crystal	space group	case	functional	remark	result
Mg$_{7}$TiH$_{16}$	Fm$\bar{3}$m	neutral Ti antisite on the Mg site (Ti$_\text{Mg}$) (site 2 of 2), calculated in a cell of 24 atoms	LDA	doubtful	spin polarisation of the electronic states near the Fermi level -0.15 %
Mo2V2S7Te	P3m1	neutral Te-on-S antisite (site 6 of 7), 36-atom cell	HSE06+D3(BJ)	-	spin polarisation of the electronic states near the Fermi level 36.14 %; net μ$_{spin}$ per cell 6.306 μB; maximum local spin moment 1.207 μB
CoPdSi	P4/nmm	substitutional Ga on the Si site (Ga$_\text{Si}$), 1/8 substitution	PBEsol	doubtful	spin polarisation of the electronic states near the Fermi level -27.52 %; net μ$_{spin}$ per cell 2.623 μB
Rb$_{2}$LiVCl$_{6}$	R$\bar{3}$m	substitutional Tl on the Rb site (Tl$_\text{Rb}$) (site 1 of 2), 1/8 substitution	r²SCAN	-	spin polarisation of the electronic states near the Fermi level 100 %; net μ$_{spin}$ per cell 8 μB; maximum local spin moment 1.842 μB
FePt$_{2}$Ga	I4/mmm	-	HSE06	doubtful: the cells may be in different spin or electronic states, so their differences needn't come from the stated change	spin polarisation of the electronic states near the Fermi level -16.94 %; maximum local spin moment 3.351 μB
CoAl5	P-3m1	-	HSE06	doubtful: the cells may be in different spin or electronic states, so their differences needn't come from the stated change	spin polarisation of the electronic states near the Fermi level -12.44 %; maximum local spin moment 1.406 μB
VCrMoMn$_{3}$	I4/mmm	-	r²SCAN	doubtful	spin polarisation of the electronic states near the Fermi level 6.68 %; maximum local spin moment 3.442 μB
IrPt$_{7}$Ni$_{2}$	Cm	-	SOGGA	-	spin polarisation of the electronic states near the Fermi level -16.08 %; maximum local spin moment 0.710 μB
Ni2AuZn	-	(100) film, about 8 Å thick (on the ordered crystal's own axes), with Cu for the outermost Au	HSE06	doubtful: the run may have ended in a false, metastable or unconverged electronic or spin state	spin polarisation of the electronic states near the Fermi level -5.80 %
VSnS$_{4}$	Pmn2$_{1}$	2D form, N = 2 layers	optB86b-vdW	-	spin polarisation of the electronic states near the Fermi level 76.38 %; maximum local spin moment 0.899 μB
Co3Cu	R-3m	(11-20) surface, 3.7 Å film	AM05	doubtful	spin polarisation of the electronic states near the Fermi level -74.79 %
Mn$_{6}$Co$_{5}$Ni	Immm	(001) face, 6.0 Å thick film	HISS	doubtful	spin polarisation of the electronic states near the Fermi level -7.34 %
RhNi4	I4/m	-	PBEsol	-	spin polarisation of the electronic states near the Fermi level -36.90 %; maximum local spin moment 0.737 μB
Fe$_{5}$Pt$_{3}$PdNi	P4mm	(110) face, 3.8 Å thick film	PBEsol	-	spin polarisation of the electronic states near the Fermi level -64.03 %; maximum local spin moment 3.110 μB
VMnFeAl	F$\bar{4}$3m	substitutional Sn on the Al site (Sn$_\text{Al}$), 1/8 substitution	SCAN+rVV10	doubtful: the cells may be in different spin or electronic states, so their differences needn't come from the stated change	spin polarisation of the electronic states near the Fermi level -94.29 %; maximum local spin moment 1.435 μB
CoAg$_{3}$Cu$_{2}$	P3m1	(11$\bar{2}$0) face, 6.8 Å thick film	PBEsol	doubtful	spin polarisation of the electronic states near the Fermi level -46.45 %
Sc$_{5}$Co$_{4}$Ga	P4/mmm	(101) face, 9.2 Å thick film	PBEsol	doubtful	spin polarisation of the electronic states near the Fermi level 14.18 %
CsCuCoS$_{2}$	I$\bar{4}$m2	(100) face, 3.8 Å thick film	PBEsol	doubtful	spin polarisation of the electronic states near the Fermi level -37.47 %
Cr$_{2}$Al$_{3}$	P4$_{1}$32	(001) face, 8.1 Å thick film	PBEsol	doubtful: the cells may be in different spin or electronic states, so their differences needn't come from the stated change	spin polarisation of the electronic states near the Fermi level 1.13 %
MnFe$_{2}$Co	Pmm2	(110) face, 5.7 Å thick film	HSE06	doubtful	spin polarisation of the electronic states near the Fermi level -7.34 %
Pd$_{5}$S$_{2}$	P$\bar{1}$	substitutional Mn on the Pd site (Mn$_\text{Pd}$) (10-fold site), 1/20 substitution	LDA	-	spin polarisation of the electronic states near the Fermi level 1.96 %; net μ$_{spin}$ per cell 4.082 μB; maximum local spin moment 3.734 μB
PtNi2	Cmcm	(010) surface, 11.0 Å film	LDA	doubtful	spin polarisation of the electronic states near the Fermi level -58.12 %
MnZnSnO$_{4}$	Imma	substitutional Pb on the Sn site (Pb$_\text{Sn}$), 1/4 substitution	LDA	doubtful: the cell may not be fully relaxed	spin polarisation of the electronic states near the Fermi level 3.27 %; net μ$_{spin}$ per cell 0.158 μB; maximum local spin moment 3.848 μB
ScHfRuCo	F$\bar{4}$3m	substitutional Ni on the Co site (Ni$_\text{Co}$), 1/8 substitution	r²SCAN	-	spin polarisation of the electronic states near the Fermi level 26.62 %; maximum local spin moment 1.210 μB